First-principles data

Task: estimate the r2SCAN+rVV10 result for a two-dimensional structure of TaMo3ReS10 in Cm (layer count 2) (remark: doubtful).
Answer: VBM depth below vacuum 5.2 eV

Task: estimate the r2SCAN+rVV10 result for the point defect Pt_Ta (site 2 of 2) in TaSe3 in P21/m (site fraction 1/8).
Answer: ΔE_sub 3.4 eV

Task: estimate the HSE result for ordered Hg0.5Zn0.5C2N2Se2 in P1.
Answer: computed largest energy gap near the Fermi level 3.553 eV and computed energy gap between occupied and unoccupied states 3.553 eV

Task: estimate the GGA-PBEsol result for the neutral point defect V_Bi in Zr4Bi3 in I-43d (supercell size: 28 atoms, chemical potential limit: Zr-rich).
Answer: E_f 1.1 eV

Q: What does GGA-PBEsol give for Mg2Zn4Se5Te in Cm?
A: The cell volume per atom is 25 Å^3/atom.

Q: What does GGA-PBEsol give for MnPd5S in P4/mmm?
A: The electronic DOS in a window of about ±0.4 eV centered on the Fermi energy is 0.443 states/eV per atom, the DOS spin polarization near E_F is 16.65 % and the largest atomic spin magnetic moment is 4.134 Bohr magnetons.

Q: What does r²SCAN give for HfZr2Rh2NiAl3 in Cm?
A: The cell length a is 7.064 Å, the unit cell dimension b is 12.17 Å and the c is 3.474 Å.

Task: estimate the BEEF-vdW result for La8AgSn2 in C2/m (remark: doubtful: it includes the strain energy of another functional's geometry).
Answer: formation energy per atom -0.3 eV atom⁻¹

Q: What does r²SCAN give for CuSiAsS (11-20) in R3m (5.6-Å-thick slab)?
A: The work function Φ is 5.4 eV.

Q: What does GGA-PBEsol give for Sc4Zr5 (110) in I4/mmm (6.7-Å-thick slab)?
A: The electronic DOS in a window of about ±0.2 eV centered on the Fermi energy is 1.753 states/eV per atom.

Q: What does HSE12s give for a (110) film of Ba3Zn2Ge4 (about 8 Å thick (on the ordered crystal's own axes)) (remark: doubtful: this k-mesh is coarse for a metal)?
A: The work function Φ is 3.0 eV.

Task: estimate the HSE result for PtGaAl4 in I41/amd.
Answer: electronic DOS in a window of about ±0.4 eV centered on the Fermi energy 0.199 states/eV per atom

Task: estimate the GGA-PBEsol result for Au3CuIn (001) in P21/c (8.3-Å-thick slab).
Answer: E_surf 1.0 J/m²

Q: What does HSE give for the point defect Ge_Al in Nb4AlC2P in P-6m2 (site fraction 1/4)?
A: The electronic DOS in a window of about ±0.4 eV centered on the Fermi energy is 0.311 states/eV per atom.

Task: estimate the mBEEF result for Pd3Cd in Pm-3m.
Answer: electronic DOS in a window of about ±0.4 eV centered on the Fermi energy 0.833 states/eV per atom

Q: What does r2SCAN+SOC give for ScHfN2 (11-20) in R-3m (4.8-Å-thick slab) (remark: doubtful: it includes the strain energy of another functional's geometry)?
A: The E_surf is 3.3 J/m².